r2SCAN run on InAlB2N4 [Pm] finished: minimum distance from Al to its nearest neighbors = 1.895 Å, distance from Al to its farthest first-shell neighbor = 1.991 Å